{"formula": "amorphous WO3 with 4.1 OH per nm² (a model of tungsten's native oxide)", "case": "reaction [C4H12NSi]H* + MoO2Cl2 → [C4H12NSi]MoO2Cl* + HCl at a full inhibitor layer of bis(dimethylamino)dimethylsilane (bound by SiMe2(NMe2)2 + 2 H* → SiC4H13N* + C2H7N; 2.0 per nm²), 1.46 nm² cell, gas at 10 Pa", "xc": "transition-state theory on rev-vdW-DF2//r2SCAN+rVV10", "remark": "not checked against measurements; from a constrained structure, not a true saddle; one patch of a glass that a learned potential made; other bonds change too; the reference layer relaxed to a lower form; with estimated vibrations", "kB T² d ln k/dT for the reaction from the adsorbed state at 400 °C [eV]": 0.84, "log10 of the first-order rate constant for reaction of the adsorbed species, in s⁻¹, at 400 °C": 7.0, "log10 of the reaction probability at 400 °C": -5.6}
{"formula": "bare Si(100), with buckled dimers (p(2×2))", "case": "band of the twist of CH2 bonded to C and N (mixed with the wag of CH2 bonded to C and N; 4 modes per cell) at the reacting site after the step Hf(NEtMe)4 → Hf(NEtMe)3* + NEtMe*, 1.2 nm² cell", "xc": "rev-vdW-DF2", "remark": "not checked against measurements; the product may have lower forms", "absolute IR intensity A per cell (E-field perpendicular to the surface) [km/mol]": 1.8}
{"formula": "amorphous 1:2:1 indium-gallium-zinc oxide", "case": "O atom (neighbours Ga at 1.83 Å (which has 3 O), Zn at 1.99 Å (4 O), In at 2.12 Å (5 O); 2.9 Å from the defect) at an O vacancy holding one H (charge 0; as H on metal; the missing O was bonded to 1 In, 2 Ga and 1 Zn; nearest metals Ga at 1.7 Å, In at 1.8 Å, Ga at 2.1 Å, Zn at 2.6 Å and Zn at 3.6 Å)", "xc": "LAK on r2SCAN geometries", "remark": "not checked against measurements; a learned potential made the glass; this form is never the stable one in HSE06", "A_iso(¹⁷O) [MHz]": -40.1, "oxygen-17 principal hyperfine parameter A of smallest magnitude [MHz]": -28.9, "intermediate-magnitude principal value of the ¹⁷O hyperfine tensor [MHz]": -29.4, "principal ¹⁷O hyperfine coupling constant of largest magnitude [MHz]": -62.1}
{"formula": "clean TiN(100) surface", "case": "reaction Ru(C6H6)(chd) → Ru(chd)* + C6H6* (Ru(C6H6)(chd) = (benzene)(1,3-cyclohexadiene)ruthenium) at a full inhibitor layer of acetylacetone (enol) (bound by Hacac → C5H7O2* + ½ H2; 3.4 per nm²), 1.78 nm² periodic slab model", "xc": "optB88-vdW//r2SCAN+rVV10", "remark": "not checked against measurements; a structure isn't fully relaxed; a surface atom is drawn up, over an unknown barrier; from a constrained structure, not a true saddle; its electronic state is in doubt", "apparent barrier (transition state vs. separated reactants) [eV]": 5.28, "activation barrier from the adsorbed state [eV]": 6.04, "increase in TS energy caused by the inhibitor, relative to the uninhibited surface, each at its best site [eV]": 6.27}
{"formula": "α-Al2O3", "sg": "R-3c", "case": "S on O's site, net spin 1 μB at charge +1 and 0 μB at charge 0", "xc": "DD-r2SCAN", "remark": "one charge is never the lowest (negative U); such values missed their lab check", "vertical emission energy for radiative electron capture at charge state +1 [eV]": 6.08, "vertical defect-to-conduction-band transition energy, initial charge 0 [eV]": 8.65, "vertical photoluminescence energy for hole capture at charge 0 [eV]": 1.50, "vertical optical ionization energy, hole to the valence band, initial charge state +1 [eV]": 4.07}
{"formula": "gaseous MoCp2F2", "case": "name: bis(cyclopentadienyl)difluoromolybdenum", "xc": "binary-encounter-Bethe (BEB) theory on Hartree-Fock orbitals with an ωB97M-V threshold", "remark": "not checked against measurements; Hartree-Fock's electronic state may differ from DFT's", "total cross section for ionization by electron impact at 8 eV [Å²]": 0.284, "total cross section for ionization by electron impact at 10 eV [Å²]": 0.786, "total cross section for ionization by electron impact at 12 eV [Å²]": 1.96, "total cross section for ionization by electron impact at 15 eV [Å²]": 3.91, "total cross section for ionization by electron impact at 20 eV [Å²]": 8.97, "total cross section for ionization by electron impact at 30 eV [Å²]": 17.2}
{"formula": "amorphous 3:1:1 indium-gallium-zinc oxide", "case": "In atom (neighbours O at 2.09, 2.13, 2.17, 2.18, 2.21 and 2.55 Å; nearest metal In at 3.13 Å; 5.32 Å from the defect) at an O vacancy (charge +1; the missing O was bonded to 4 In; nearest metals In at 2.1 Å, In at 2.2 Å, In at 2.5 Å, In at 2.6 Å and In at 3.6 Å)", "xc": "HSE06 on r2SCAN geometries", "remark": "a learned potential made the glass; the structure isn't a minimum in HSE06; this form is never the stable one in HSE06", "s-projected atomic spin population (PAW sphere) [electrons]": 0.002, "p-projected spin density integrated over the atomic PAW sphere [electrons]": 0.001, "nd↑ − nd↓ in the atom's PAW sphere [electrons]": 0.000}
{"formula": "bare Ge(100), with buckled dimers (p(2×2))", "case": "surface Ge atom (bonded to 3 Ge, and to Cl of the adsorbate; 0.6 Å below the adsorbate-free surface's top heavy atom) beside intact adsorbed HfCl4, coverage 0.78 per nm²", "xc": "r2SCAN ΔSCF on r2SCAN+rVV10 geometries", "remark": "its lab check passed, but had no case like this; a 3p hole stands in for the 3d one", "BE(Ge 3d5/2) relative to E_vac of the surface prior to adsorption (single-line experimental calibration) [eV]": 34.25, "Ge 3d5/2 core-level shift with respect to the substrate line [eV]": 0.45, "initial-state contribution to the Ge 3d5/2 core-level shift relative to the substrate peak [eV]": 0.41, "Ge 3d5/2 core-level shift from the substrate line (final-state part only) [eV]": 0.04}
{"formula": "hexagonal Ti", "sg": "P63/mmc, No. 194", "case": "randomly distributed H interstitials, c = 3.1/100 per lattice site", "xc": "PBEsol", "ρ_calc [g/cm³]": 4.75, "relative volume difference from the pristine crystal with the same number of sites (uncertain by 0.5 percentage points or more) [%]": 0.2}
{"formula": "gas-phase reaction ZnH(OiPr) → ZnH(OH) + propene", "xc": "transition-state theory on ωB97M-V//PBE0-D3(BJ)", "remark": "not checked against measurements", "log10 of the HPL rate constant k∞ in s⁻¹ at 200 °C": -14.4, "log10 of the HPL rate constant k∞ in s⁻¹ at 300 °C": -9.4, "log10 of the HPL rate constant k∞ in s⁻¹ at 400 °C": -5.9}
{"formula": "gaseous Zr(SiH3)Cl3", "xc": "ωB97X-D3(BJ)", "net dipole moment [D]": 0.44}
{"formula": "Si-O bond breaking by H3PO4(aq) plus H3O⁺(aq) in SiO2 modeled as a SiF3-OSi(OH)3 cluster", "case": "associative route in 1 M pre-associated etchant with 3 extra explicit solvent waters", "xc": "ωB97M-V/SMD//B3LYP-D4", "remark": "this method missed its lab check", "Gibbs energy of activation at 25 °C taken as the largest increase from the reactants or any preceding minimum [kJ/mol]": 50.4, "log₁₀(k_TST/s⁻¹) per bond (25 °C, [preassociated etchant] = 1 M)": 4.0}